Simulation summary

[transition-state theory on HSE06-D3(BJ)//r²SCAN+rVV10] non-crystalline TiO2 with 4.1 surface OH groups per square nanometer, reaction O-H* + RuO4 → O-RuO3(OH)*, supercell area 1.46 nm², p_gas = 10 Pa (remark: r2SCAN+rVV10 missed its lab check on sticking probabilities; one patch of a glass that a learned potential made): Arrhenius activation energy of the surface reaction starting from the adsorbed state at 250 °C = 1.40 eV, log10 of the forward rate constant from the adsorbed state (s⁻¹) at 250 °C = -2.0, log10 of the forward turnover frequency in s⁻¹ at 250 °C, neglecting the reverse reaction = -9.2
[optB88-vdW//r²SCAN+rVV10] bare (100) face of TiN, reaction [C4H12NSi]* + Hf(NMe2)4 → NMe2* + [C4H12NSi]Hf(NMe2)3* (Hf(NMe2)4 = tetrakis(dimethylamido)hafnium) at a full inhibitor layer of bis(dimethylamino)dimethylsilane (bound by SiMe2(NMe2)2 → SiC4H12N* + C2H6N*; 1.1 per nm²), 1.78 nm² surface unit cell (remark: not checked against measurements; other bonds change too): reaction energy from the separated reactants to the adsorbed products = 0.77 eV
[DD-r²SCAN + one-dimensional multiphonon theory with HSE06 coupling] monoclinic HfO2 [P21/c], Pb on Hf's site, net spin 0 μB at charge 0 and 1 μB at charge -1 (remark: one charge is never the lowest (negative U); such values missed their lab check badly, and real capture can be far faster): direct multiphonon electron capture cross-section at 300 K, charge state 0 = 5.1e-19 cm²
[r2SCAN] ZrO2:Ge (3.12 cat%) in the monoclinic P21/c phase, fully relaxed, single Zr31GeO64 SQS (remark: not checked against measurements): mean optical dielectric constant = 4.83
[PBE0-D3(BJ)//ωB97X-D3(BJ)] gas-phase dissociation BH2(OEt) → BH(OEt) + H (remark: not checked against measurements): bond strength (BDE, 0 K) = 4.25 eV
[HSE06] tetragonal (P42/nmc) ZrO2 with La on 12.5% of the cation sites and compensating vacancies on 3.12% of the O sites, with the dopants clustered on neighbouring sites, stress-free, Zr28La4O62 cell (remark: the same calculation in r2SCAN+rVV10 missed its lab check; the tetragonal cell is distorted, and is tetragonal only on average): one third of the trace of the static dielectric tensor at fixed strain = 33.4, lowest principal low-frequency permittivity at constant strain, electronic plus ionic = 24.8, middle principal static relative permittivity at fixed strain = 33.6, largest principal static dielectric constant at fixed strain = 41.9
[r2SCAN] beta-Ga2O3 [C2/m], As on O's site, on the O site with 3 Ga neighbours at a mean 1.91 Å, net spin 0 μB at charge +3 and 1 μB at charge +2, in a metastable form at charge +3 (remark: it has rearranged away from the named sites; one charge is never the lowest (negative U); such values missed their lab check): Franck–Condon relaxation energy in charge state +3 after a vertical transition from charge state +2 = 1.71 eV, Huang–Rhys factor in charge state +3, starting from the geometry of charge state +2 = 37, effective phonon frequency ħΩ for charge state +3 in the +3/+2 configuration coordinate diagram = 42 meV, effective phonon frequency ħΩ for charge state +2 in the +3/+2 configuration coordinate diagram = 27 meV
[PBEsol ΔSCF on r²SCAN+rVV10 geometries] OH-terminated α-cristobalite SiO2(101) bearing 4.9 single Si–OH groups per square nanometer, O atom (in C4H12NO3Si; bonded to H and O; accepting 2 H bonds from O, donating an H bond to O) of the adsorbed product of the step O-SiMe2(NMe2)* + O3 → O-SiMe2(NMeCH2-OOOH)* (earlier: SiMe2(NMe2)2 binds at O-H and loses NMe2 as HNMe2), adsorption density 0.61 nm⁻² (remark: its lab check passed, but had no case like this; the product may have lower forms; less sure, as electrons probably drifted into a level that the hole pulls down): binding energy Eb of the oxygen 1s level with respect to the vacuum level of the surface without adsorbates (calibrated to one measured line) = 539.61 eV, O 1s binding energy shift relative to the substrate peak = 1.67 eV
[ωB97M-V//ωB97X-D3(BJ)] unimolecular decomposition RuCl4⁻ → Cl + RuCl3⁻ in vacuum (remark: not checked against measurements): energy change on dissociation at 0 K = 2.78 eV
[LDA] antipolar orthorhombic (Pbca) HfO2 with Al on 12.5% of the cation sites and compensating vacancies on 3.12% of the O sites, with the dopants filling adjacent cation planes in turn, normal to the polar phase's a axis, fully relaxed Hf28Al4O62 supercell (remark: not checked against measurements): pseudocubic lattice parameter, shortest axis = 4.934 Å, middle pseudocubic lattice parameter = 4.950 Å, longest cell edge in the pseudocubic setting = 5.133 Å
[PBEsol ΔSCF on r²SCAN+rVV10 geometries] bare GaN(10-10), Cl atom (in ClH2Si; bonded to Si, and to Ga of the surface) of reacted SiH2Cl2 (split into ClH2Si (on Ga and N) and Cl (on Ga)), coverage 1.01 per nm² (remark: not checked against measurements; other products may be lower): EB(Cl 2p3/2) − EB(Cl 2p3/2, Cl bonded to Si in SiH2Cl2 gas) = -1.36 eV
[BEEF-vdW on rev-vdW-DF2 geometries] hydroxylated α-Al2O3(0001) (15.3 bridging OH/nm²), ordered monolayer of the silanetriol C10H7F17O3Si (O-H* + R-Si(OH)3 → O-Si(OH)2R* + H2O, R = 1H,1H,2H,2H-perfluorodecyl) (remark: this kind of calculation missed its lab check; the silanes aren't cross-linked): grafting density σ with the lower energy per molecule (tested at 2.56 and 3.41) = 2.56 molecules/nm²
[r²SCAN with semicore states] amorphous oxide of In and Zn in the atomic ratio 5:1, O atom (bonded to 4 In at 2.11 to 2.25 Å), quenched structure 2, no defects (remark: such values missed their lab check; a learned potential made the glass): ¹⁷O quadrupole coupling C_Q (eQV_zz/h) = 1.47 MHz
[DD-PBE0 on HSE06 geometries] InGaZnO4 [P2/m], point defect Fe_{Ga}, Ga and Zn ordered in rows, charge +1, spin 2, about Cs symmetry, nucleus: In with 6 O at 2.13 to 2.33 Å, 3.66 Å from the atom with the most spin, mean of 2 alike (remark: the isotropic part lacks core polarization): indium-115 isotropic HFC constant = 5.00 MHz, ¹¹⁵In anisotropic HF coupling A_aniso (A∥ = A_iso + 2A_aniso) = 0.73 MHz
[transition-state theory on rev-vdW-DF2//r²SCAN+rVV10] amorphous Si3N4 film surface with NH2 and NH site densities of 4.3 and 4.3 nm⁻², respectively, reaction N-[C3H7Cl2Si]* + Ru(EtCp)2 → N-Ru(EtCp)* + [C3H7Cl2Si]EtCp (Ru(EtCp)2 = bis(ethylcyclopentadienyl)ruthenium) at a full inhibitor layer of trichloro(propyl)silane (bound by Si(nPr)Cl3 + H* → SiC3H7Cl2* + HCl; 2.6 per nm²), supercell area 1.16 nm², p_gas = 10 Pa (remark: not checked against measurements; from a constrained structure, not a true saddle; its edge-sharing tetrahedra may be unusually reactive; one patch of a glass that a learned potential made; the final products' energy is unknown; the slab has a lower form; with estimated vibrations): log10 of the net rate per site in s⁻¹ at 150 °C, for this reaction in the absence of competing ones = -65.3, log10 of the net rate per site in s⁻¹ at 250 °C, for this reaction in the absence of competing ones = -53.1, log10 of the net rate per site in s⁻¹ at 350 °C, for this reaction in the absence of competing ones = -44.8
[r²SCAN+rVV10] initially bare CoSi2(111), ending in a Si-Co-Si trilayer, after adsorbing 8.2 H per nm², reaction H(g) → H(surface), surface unit cell of 1.10 nm² (remark: not checked against measurements): mean energy of reaction for building up this coverage from zero = -2.89 eV